{"formula": "Y3Zn2Al4", "sg": "C2/m", "xc": "r2SCAN", "reflectance (450 nm) [%]": 49, "reflectance (550 nm) [%]": 42, "reflectance (633 nm) [%]": 45, "reflectance (650 nm) [%]": 47}